Compound; Space group; Case; Method; Remark; Result
wurtzite ZnO; P63mc; Sn on Zn's site, charge +2, no free-carrier scattering, averaged over directions; PBEsol (partly with r2SCAN force constants) + T-matrix and Boltzmann transport; "the same calculation in r2SCAN missed its lab check on dopants that give free carriers; the defect's scattering is probably a little low; the change in the bonds probably reaches beyond the atoms calculated"; "n_defect for a 10% reduction in κ_L at 300 K 1.9e+19 per cm³; n_defect for a 50% reduction in κ_L at 300 K 3e+20 per cm³"
α-cristobalite SiO2(101) with single silanols (one OH per surface Si) at 4.9 per nm²; -; "reaction O-Hf(C5H5)(NMe2)2* + H2S → O-Hf(C5H5)(NMe2)(SH)* + HNMe2 (co-reactant's ligand exchange; following O-H* + HfCp(NMe2)3 → O-Hf(C5H5)(NMe2)2* + HNMe2; the grafted Hf is bonded to one O of the surface), 1.63 nm² cell"; ωB97M-V//r2SCAN+rVV10; "r2SCAN+rVV10 missed its lab check on barriers; a lower path may exist"; "activation energy from the adsorbed state 0.74 eV; ΔE_TS with reactants at infinite separation as reference 0.33 eV; reverse activation barrier measured from the adsorbed final state 1.10 eV"
(2×1) phase of Cl-covered Si(001); -; reaction GeCl2(g) + Cl* → GeCl3* (insertion in a surface bond) at a surface Ge atom next to Ge, 2.36 nm² cell; rev-vdW-DF2//r2SCAN+rVV10; not checked against measurements; "adsorption energy prior to reaction, negative for binding -0.34 eV; reaction energy relative to the separated reactants -0.37 eV"
α-Al2O3; -; Ge–H defect pair (Ge_Al–H_i), charge +1, spin 1/2, about C1 symmetry, nucleus: H with 1 O at 0.99 Å, part of the defect, 3.37 Å from the atom with the most spin; HSE06; this charge is never the stable one; "¹H Fermi contact coupling 39.0 MHz; ¹H anisotropic hyperfine constant b (A∥ = a + 2b) 2.45 MHz; spin density integrated over the atom's Voronoi cell 0.013 electrons; local s-channel spin population (PAW-sphere projection) 0.009 electrons"
pristine copper (111) substrate; -; O atom (bonded to H and C, and to Cu of the surface) of intact adsorbed ethylene glycol, coverage 1.14 per nm²; r2SCAN+rVV10; -; "interatomic distance between bonded O and H atoms 0.97 Å; interatomic distance between bonded O and C atoms 1.44 Å; O–Cu bond length to the surface 2.14 Å; z − z(top heavy atom of the adsorbate-free surface) 2.2 Å"
an adlayer of CO on Mo(110); -; 1.12 nm² cell; optB88-vdW//rev-vdW-DF2; -; "average adsorption energy per adsorbate at a coverage of 12.5 nm⁻² (negative if bound) -1.67 eV; average adsorption energy per adsorbate at a coverage of 14.3 nm⁻² (negative if bound) -1.59 eV"
gas-phase reaction Al(N(CH3)2)2(CH3) → Al(N(CH3)2)2 + CH3; -; -; a collision-limit estimate on ωB97M(2)//PBE0-D3(BJ) with Lindemann falloff; not checked against measurements; log10 of the upper-bound rate coefficient in s⁻¹ (300 °C, 100 Pa N2 buffer gas) -14.6
first transition state in the aqueous cleavage of the Si-N bond of Si(SiH3)(NH2)2-NHSiH3 (a cluster model of silicon-rich nitride) by HF with H3O⁺; -; "3 further explicit waters, etchant at 1 mol/L, its parts already together, associative path; at this point: Si-F forms"; B3LYP-D4/C-PCM; -; "length of the Si–N bond to the leaving group 1.721 Å; magnitude of the imaginary frequency ν‡ 80 cm⁻¹; d(Si–F) of the forming bond 2.335 Å; angle between the forming bond and the leaving-group bond 178 °"
Ti-doped t-ZrO2 (P42/nmc, 6.25% Ti on cation sites); -; stress-free, one quasi-random Zr30Ti2O64 cell; HSE06 on r2SCAN+rVV10 geometries; not checked against measurements; "ΔE_HOMO relative to the polar Pca2_1 phase, aligned at the anions -0.13 eV; conduction band edge relative to that of the polar Pca21 phase, with levels aligned at the anions 0.29 eV"
the gas-phase ion-pair formation e⁻ + BCl3(OH2) → BCl2(OH2)⁺ + Cl⁻ + e⁻; -; -; B2GP-PLYP-D3(BJ)//ωB97X-D3(BJ); not checked against measurements; thermodynamic energy threshold E_thr at 0 K 7.01 eV
Si44N62H26 model of a-SiN:H with 20% hydrogen content; -; reaction Si-H + H2O → Si-OH + H2 of one molecule with one Si-H bond, at one 1.47 Å bond picked as typical, with the attacked Si bonded to 1 H and 3 N, and the leaving H to 1 Si; PBE0-D3(BJ) on r2SCAN+rVV10 geometries; the glass is a bond-switching model; "theoretical Γ-point band gap of the cell before the molecule is introduced 6.01 eV; theoretical band gap E_g of the simulation cell (Γ point, pre-reactive complex) 6.08 eV; theoretical HOMO–LUMO gap of the transition-state cell at Γ 5.99 eV; theoretical zone-center band gap of the reacted supercell 5.98 eV"
solid Ga(tBu)3; -; molecular crystal, space group P21/c, 8 formula units per primitive cell, hypothetical packing copied from the Al analogue, an ordered model of a disordered crystal; r2SCAN-D4//rev-vdW-DF2; the same calculation in rev-vdW-DF2 missed its lab check on differences between like compounds; "static sublimation energy without vibrational contributions 82.7 kJ/mol; ΔH_subl at 298 K (est., static energy less 2RT) 77.8 kJ/mol; D4 contribution to ΔE_sub (static) 55.6 kJ/mol"